DFT results

transition-state theory on r2SCAN+rVV10 predicts that an isolated Mn adatom on Ag(110) (remark: this method missed its lab check on barriers) has a single-path hopping rate in the most favorable direction at 25 °C of 2e+09 s⁻¹, a single-path hopping rate in the most favorable direction at 100 °C of 8e+09 s⁻¹, a single-path hopping rate in the most favorable direction at 250 °C of 3.8e+10 s⁻¹ and a single-path hopping rate in the most favorable direction at 400 °C of 9e+10 s⁻¹.
HSE06-D3(BJ)//r2SCAN+rVV10 gives the etch step (*Ge)GeCl3 + Cl2(g) → *GeCl + GeCl4(g) (Cl2 breaking the last Ge-Ge back bond; once the site has reacted with 2 HCl) on slab of Ge(111) whose top-layer atoms are each capped with one H (1.25 nm² slab model) (remark: its k-points omit Γ, so the gap may be too wide; may include the relief of strain in an etched pit) a computed gap between the highest occupied and lowest unoccupied levels of the thin slab, surface states included, after the step and loss of any gaseous product of 1.89 eV, a vacuum-referenced energy of the slab's highest occupied state after reaction and desorption of any volatile product of -5.14 eV and a lowest unoccupied energy level of the slab relative to vacuum after the reaction step and removal of any gaseous product of -3.25 eV.
ωB97M-V/SMD//B3LYP-D4 predicts that Ga-N bond breaking by HF<sub>2</sub>⁻(aq) in GaN modeled as a Ga(OH)<sub>2</sub>(H<sub>2</sub>O)-NHGa(OH)<sub>2</sub>(H<sub>2</sub>O) cluster (3 additional explicit water molecules, 1 M etchant, pathway in which the metal first binds the incoming group) (remark: this method missed its lab check; the metal has fewer neighbors than in many solids, so may react far more easily than its film; the metal may hold too few waters; ωB97M-V's barriers on metals are below measured ones; forms with a further bridge, which can be much lower, were left out) has a ΔG‡ at 25 °C (maximum rise in G from the reactants or any prior minimum) of 56.9 kJ/mol and a log10 of the reaction rate per bond in 1/s from the Eyring equation at 25 °C with 1 M etchant of 2.8.
DFT-HSE06 gives the magnesium–tungsten complex (MgHf–WHf) in monoclinic HfO<sub>2</sub> (most stable geometry for each charge state) (remark: the supercell may bias an open shell's anisotropy; not checked against measurements) an ε(0/-1) − E<sub>VBM</sub> at ΔV/V = -1.5% (hydrostatic) of 3.348 eV, an ε(0/-1) − E<sub>VBM</sub> at ΔV/V = +1.5% (hydrostatic) of 3.279 eV, a Fermi level above E<sub>V</sub> at which the stable charge state changes between 0 and -1, with -2% biaxial strain in the (001) plane of 3.416 eV, a Fermi level above E<sub>V</sub> at which the stable charge state changes between 0 and -1, with +2% biaxial strain in the (001) plane of 3.268 eV, a (0/-1) charge transition level above the VBM at -1% strain under uniaxial stress along [100] of 3.337 eV and a (0/-1) charge transition level above the VBM at +1% strain under uniaxial stress along [100] of 3.265 eV.
transition-state theory on r2SCAN+rVV10 predicts that a single Mn adatom on bare GaAs(110) (remark: this method missed its lab check on barriers) has a hopping rate per path in the second easiest direction at 25 °C of 2.2e-08 s⁻¹, a hopping rate per path in the second easiest direction at 100 °C of 0.00024 s⁻¹, a hopping rate per path in the second easiest direction at 250 °C of 10 s⁻¹ and a hopping rate per path in the second easiest direction at 400 °C of 3600 s⁻¹.
transition-state theory with Eckart tunneling on PBE0-D3(BJ)//ωB97X-D3(BJ) gives the protolytic elimination of CH<sub>4</sub> from AlH(CH<sub>3</sub>)<sub>2</sub> + H<sub>2</sub>O<sub>2</sub> to form AlH(CH<sub>3</sub>)(OOH) in the gas phase (remark: the same calculation in ωB97M-V missed its lab check on rates; overstated, as the saddle lies below the reactants) a log10 rate constant (cm3 molecule-1 s-1, 100 °C, high-P limit) of -12.8, a log10 rate constant (cm3 molecule-1 s-1, 200 °C, high-P limit) of -13.0, a log10 rate constant (cm3 molecule-1 s-1, 300 °C, high-P limit) of -13.2 and a log10 rate constant (cm3 molecule-1 s-1, 400 °C, high-P limit) of -13.2.
DFT-r2SCAN gives ZnO (P63mc) at a doping level of 2.6×10²¹ cm⁻³ (6.25% substitution of Zn by Ti) (dopants neutral and periodically arranged, cell fixed at undoped r2SCAN, Wyckoff site symmetry m, no SOC) (remark: the same calculation in HSE06 missed its lab check; another form is close in energy, and other methods may prefer it) a computed E<sub>g</sub>(doped) − E<sub>g</sub>(undoped), taken between host-like band edges of 0.028 eV.
optB86b-vdW on r2SCAN geometries gives Sb on B's site in ZrB2 in P6/mmm (rich limits set by the pure elements or spontaneous vacancies, ignoring other compounds) (remark: not checked against measurements; may not be converged with the cell's size) a defect formation energy of dissolved Sb, Zr-rich chemical potentials, bulk Sb reference of 5.86 eV and a defect formation energy of dissolved Sb, B-rich chemical potentials, bulk Sb reference of 7.44 eV.
LAK on r2SCAN geometries predicts that an O atom (bonded to 1 In, 1 Ga and 1 Zn; 3.42 Å from the defect) at interstitial H (charge -1; as H on metal; nearest metals Ga at 1.7 Å, Zn at 1.7 Å, Ga at 2.5 Å, In at 3.5 Å and In at 3.6 Å) in amorphous InGaZnO_x (In/Ga/Zn molar ratio 2/3/1) (remark: such values missed their lab check; a learned potential made the glass; usually not the lowest form at this charge; includes a lasting rearrangement of the glass) has an electric quadrupole coupling constant C_Q of the O-17 nucleus of 5.40 MHz.
rev-vdW-DF2 predicts that the band of the bend of CH bonded to two C and Ru (mixed with the bend of CH bonded to two C and Ir; the 2nd highest in wavenumber of 6 such; one mode per cell) at the reacting site after the step RuCp2 → Ru(C5H5)* + C5H5* on adsorbate-free Ir(111) (A<sub>cell</sub> = 1.0 nm²) (remark: such values missed their lab check in r2SCAN+rVV10; the product may have lower forms) has a vibrational frequency in the harmonic approximation of 1246 cm⁻¹.
ωB97M-V/C-PCM//B3LYP-D4 predicts that aqueous oxidation of an edge SiF<sub>2</sub>-Si linkage in an H-terminated 10-atom Si cluster that represents the (100) surface, by H<sub>2</sub>O<sub>2</sub> in the presence of HCl (stepwise oxidation mechanism, with 3 additional explicit waters, etchant as a preformed complex at 1 M) (remark: this method missed its lab check) has a ΔG‡ at 25 °C (maximum rise in G from the reactants or any prior minimum) of 89.0 kJ/mol and a lg(k/s⁻¹) per bond from Eyring theory at 25 °C and c(preassociated etchant) = 1 mol/L of -2.8.
rev-vdW-DF2 predicts that an ordered monolayer of the sulfonic acid C6H6O3S (R-SO3H → RSO3* + ½ H2, R = phenyl) on bare Ru(0001) substrate (Γ = 3.97 molecules nm⁻², 2/cell) has an average number of bonds to the surface of 3 per molecule and an average O(molecule)–Ru(surface) bond distance of 2.22 Å.
HSE06 (partly with r2SCAN force constants) + T-matrix and Boltzmann transport gives iron substituting for gallium (FeGa) in β-Ga<sub>2</sub>O<sub>3</sub> in C2/m (octahedrally coordinated Ga site, +1 charge state, spin with 2 unpaired electrons, without carrier scattering, averaged over crystal directions) (remark: the same calculation in r2SCAN missed its lab check on dopants that give free carriers; the defect's scattering is probably a little low; leaves out scattering by the defect's spin or reorientation; the change in the bonds probably reaches beyond the atoms calculated) a lattice contribution to the thermal conductivity at room temperature with 1 × 10¹⁷ defects per cm³ of 16.2 W/(m·K), a k<sub>L</sub> (300 K, defect conc. 1e18 cm⁻³) of 16.2 W/(m·K), a lattice heat conductivity for 1 × 10¹⁹ defects per cubic centimeter at room temperature of 16.2 W/(m·K), a κ<sub>ph</sub> (T = 300 K, N<sub>def</sub> = 1 × 10²⁰ cm⁻³) of 15.5 W/(m·K) and a lattice part of the thermal conductivity at room temperature with 1 × 10²¹ defects per cm³ of 11.9 W/(m·K).
r2SCAN molecular dynamics gives one impact of a neutral 50 eV Ar atom on rearranged form of bare β-Si3N4(0001) (incident at 55° from the normal, on a line that passes 0.82 Å from N 0.5 Å below the top and 1.53 Å from Si 1.9 Å below the top, slab at 0 K, depths below the host's highest atom, negative above it) (remark: one trajectory, not a mean) a projectile's kinetic energy 25.9 fs into the simulation of 48.49 eV, a projectile's kinetic energy 30.2 fs into the simulation of 43.76 eV, a projectile's kinetic energy 42.1 fs into the simulation of 11.40 eV, a projectile's kinetic energy 43.4 fs into the simulation of 8.47 eV, a projectile's kinetic energy 56.7 fs into the simulation of 3.35 eV and a projectile's kinetic energy 87.2 fs into the simulation of 4.29 eV.
LAK on r2SCAN geometries gives an O atom (bonded to 4 In at 2.12 to 2.55 Å) in amorphous-phase In<sub>2</sub>O<sub>3</sub> (quenched sample no. 5, free of defects) (remark: such values missed their lab check; a learned potential made the glass) an electric quadrupole coupling constant C_Q of the O-17 nucleus of -1.61 MHz.
r2SCAN with HSE06 band edges predicts that interstitial Pd in zinc-blende ZnSe in F-43m (in the growth that favours it most, with chemical potentials relative to the elements of -0.17 eV for Pd) (remark: a lower state may be missing; not checked against measurements) has an E<sub>form</sub> at the VBM (q = +2) of 0.95 eV, an E<sub>form</sub> at the VBM (q = +1) of 0.96 eV, an E<sub>form</sub> at the VBM (q = 0) of 1.76 eV and a formation energy (E<sub>F</sub> = E<sub>g</sub>/2) of 1.76 eV.
PBEsol on r2SCAN geometries gives La on Si's site in ZrSi2 in Cmcm (the lowest of the inequivalent sites) (remark: not checked against measurements) a heat of solution of lanthanum (references: bulk La and bulk Si) of 3.58 eV.
harmonic transition-state theory on optB88-vdW//rev-vdW-DF2 predicts that the reaction Al(CH3CH(CH2)CH3)2(Cp)* → Al(CH3CH(CH2)CH3)(Cp)* + CH3CH(CH2)CH3* on Al-terminated RuAl(100) (remark: the same calculation in rev-vdW-DF2 missed its lab check on barriers; an adsorbate's ring lies on the surface, and has nearly left its metal) has a log10(k<sub>1</sub>/s⁻¹), forward step, T = 200 °C of 5.2, a log10(k<sub>1</sub>/s⁻¹), forward step, T = 300 °C of 6.5 and a log10(k<sub>1</sub>/s⁻¹), forward step, T = 400 °C of 7.5.
DFT-HSE06 gives O on C's site next to Ti on Si's site in 4H-SiC in P63mc (4H polytype, charge +1, spin 1/2, on the hexagonal site of C and the quasi-cubic site of Si, about Cs symmetry, nucleus: Si with 4 C at 1.85 to 1.91 Å, 3.23 Å from the atom with the most spin, mean of 2 alike) (remark: the isotropic part lacks core polarization) a Fermi-contact hyperfine coupling a for silicon-29 of -12.3 MHz and a ²⁹Si dipolar hyperfine coupling T (A∥ = a<sub>iso</sub> + 2T) of -0.69 MHz.
DFT-r2SCAN predicts that a Ga atom (bonded to 4 O; 2.64 Å from the defect) at interstitial H (charge -1; as H on metal; nearest metals In at 1.8 Å, In at 1.9 Å, Ga at 2.6 Å, Ga at 3.0 Å and Ga at 3.1 Å) in non-crystalline In-Ga oxide of metal composition In:Ga = 1:2 (remark: such values missed their lab check; a learned potential made the glass; usually not the lowest form at this charge; includes a lasting rearrangement of the glass) has a C_Q (e²qQ/h) of ⁷¹Ga of 19.1 MHz and an EFG asymmetry parameter η of 0.80.
DD-RSH-CAM predicts that K on Al's site in GaAl7N8 in Cm (an ordered alloy, on the 2a site with 4 N neighbours at a mean 1.90 Å) has a double donor level (2+/+) above E<sub>v</sub> of 1.09 eV, a double donor level (2+/+) below E<sub>c</sub> of 4.89 eV, a donor level (+/0) above E<sub>v</sub> of 1.66 eV and a donor level (+/0) below E<sub>c</sub> of 4.33 eV.
HSE06 on r2SCAN geometries predicts that an O atom (bonded to 2 Ga and 1 Zn; to 3 Ga and 1 Zn without the defect; 3.84 Å from the defect) at an O vacancy with one H 2.8 Å away (charge -1; as H on metal; the missing O was bonded to 3 Ga; the metals nearest to the vacant site are Ga at 1.5 Å, Ga at 1.6 Å, Ga at 2.3 Å, Ga at 2.9 Å and Ga at 3.1 Å) in non-crystalline Ga-Zn oxide of metal composition Ga:Zn = 5:1 (remark: such values missed their lab check; a learned potential made the glass; metals trap two of the electrons) has an electric quadrupole coupling constant C_Q of the O-17 nucleus of 5.31 MHz.
r2SCAN with semicore states gives an O atom (bonded to 3 In and 1 Zn at 2.04 to 2.23 Å) in amorphous In-Zn oxide (In:Zn = 2:1) (defect-free, quenched sample 7) (remark: such values missed their lab check; a learned potential made the glass) an electric quadrupole coupling constant C_Q of the O-17 nucleus of 2.28 MHz.
r2SCAN+rVV10 gives CF<sub>2</sub> on the clean rutile GeO<sub>2</sub>(110) surface (molecular adsorption, coverage 0.93 nm⁻²) a net charge of the adsorbed species by Bader partitioning of 0.12 e and a change in vacuum level on adsorption of -0.02 eV.